- In diffusion along the coincidence interface of Rh(111) with Ti-terminated TiN(111), matched at 16:13 surface cells, rotated by 13.9°, TiN strained by -0.4% and -0.4%: RPBE (remark: the same calculation in r2SCAN missed its lab check; an idealized interface) energy of the substitutional In above the most stable state of In there 0.00 eV
- the aqueous cleavage of the Si-O bond of SiF3-OH by H3PO4 with H3O⁺, 3 further explicit waters, etchant at 1 mol/L, its parts already together, associative path: PBE0-D3(BJ)/SMD//B3LYP-D4 (remark: this method missed its lab check) Gibbs energy of the reactant complex relative to the separated reactants (25 °C) 24.9 kJ/mol, Gibbs energy of the first transition state relative to the separated reactants (Si-O forms, 25 °C) 41.6 kJ/mol, Gibbs energy of the first intermediate relative to the separated reactants (adduct, 25 °C) 14.9 kJ/mol, Gibbs energy of the second transition state relative to the separated reactants (H transfer, 25 °C) 40.5 kJ/mol, Gibbs energy of the second intermediate relative to the separated reactants (adduct, 25 °C) 26.6 kJ/mol, Gibbs energy of the third transition state relative to the separated reactants (Si-O breaks and H transfer, 25 °C) 56.2 kJ/mol